Calculations on tetragonal BaSrHf2O6 [P42/mcm] with HSE06 yield a calculated min. direct gap of 5.50 eV.
Calculations on Sr$_{2}$AsF [P2$_{1}$/c] with r²SCAN yield a calculated min. direct gap of 2.36 eV.
Calculations on Na$_{3}$GaGeO$_{5}$ [P2$_{1}$2$_{1}$2$_{1}$] with r²SCANh yield a calculated min. direct gap of 4.35 eV, a ρ of 3.60 g/cm3 and an energy above the convex hull of competing phases of 9 meV per atom.
With HSE06, we obtain for Li2BaSnSe4 [I-42m] a calculated min. direct gap of 2.62 eV. In experiments on it, the band gap is 2.18 eV (tetragonal).
Calculations on hexagonal lithium phosphide [P6$_{3}$/mmc] with HSE06 yield a calculated min. direct gap of 2.82 eV.
Calculations on Sr$_{2}$ThAs$_{2}$Te [P$\bar{3}$m1] with HSE06 yield a calculated min. direct gap of 1.67 eV.
With HSE06, we obtain for NiSe$_{6}$I$_{2}$ [P$\bar{1}$] a calculated min. direct gap of 1.45 eV.
Calculations on antimony sulfoiodide [F$\bar{4}$3m] with HSE06 yield a calculated min. direct gap of 2.23 eV. In experiments on SbSI (phase not stated), the smallest direct gap is 2.03 eV (thermoabsorption).
With HSE06, we obtain for PtI$_{3}$Cl [P$\bar{1}$] a calculated min. direct gap of 1.33 eV.
Calculations on ThCr2Si2-type BaZn$_{2}$P$_{2}$ with HSE06 yield a calculated min. direct gap of 1.00 eV.
With HSE06, we obtain for Ag2NiCl6 [C2/m] a calculated min. direct gap of 0.58 eV.
Calculations on K$_{2}$NiMnCl$_{6}$ [P4/m] with r²SCAN+U yield a calculated min. direct gap of 2.97 eV.
Calculations on LiSrBi [P-62m] with HSE06 yield a calculated min. direct gap of 1.18 eV, a ρ of 5.64 g/cm3 and an energy above the convex hull of competing phases of 26 meV per atom.
With HSEsol, we obtain for SrY2Se4 [P2/m] a calculated min. direct gap of 1.93 eV, a ρ of 4.69 g/cm3 and an energy above the convex hull of competing phases of 31 meV per atom. Experimentally, SrY2Se4 (CaFe2O4 type, Pnma) has a density of 5 g/cm³ (X-ray density).
Calculations on Al$_{3}$CrO$_{6}$ [R3] with r²SCANh yield a calculated min. direct gap of 5.10 eV and a ρ of 4.35 g/cm3.
With HSE06, we obtain for P2TeO7 [Cc] a calculated min. direct gap of 5.39 eV.